Calculated properties

At the r2SCAN+rVV10 level, Pb3STeSe [#12] (-2.4% isotropic strain within the (100) plane) shows a volume of 29.0 Å³ per atom.
At the SCAN+rVV10 level, HfScN [#187] (external pressure of 10 GPa) shows a volume of 14.2 Å³ per atom.
According to DFT (r2SCAN), HgCu2GeS2Te2 [#42] has a volume of 24.2 Å³ per atom.
At the DFT-PBEsol level, Pd4Zr3Si4 [#71] shows a volume of 15.8 Å³ per atom.
According to MACE-MPA-0+D3(BJ) (machine-learned potential), SnClF3 [#63] (external pressure of 4 GPa) has a volume of 17.0 Å³ per atom.
According to SevenNet-0 (machine-learned potential), In2Ca6O [#225] (-1% isotropic strain within the (110) plane) has a volume of 28.2 Å³ per atom.
According to PET-OMat-S (machine-learned potential), ordered RbTe0.5Se0.5S2 [#1] (ε_[001] = -1.2%, uniaxial) has a volume of 33.0 Å³ per atom.
According to HSE12s, GaCu2PtSc4 [#166] has a volume of 17.9 Å³ per atom.